DFT results

We ran RPBE on Nb at the Σ7 (321)/[-111] symmetric tilt GB in bcc Mo (one solute atom per 0.93 nm²) (remark: the same calculation in r2SCAN missed its lab check) and found that its segregation energy from a substitutional site in bulk Mo (negative if bound) (most stable site) is -0.24 eV.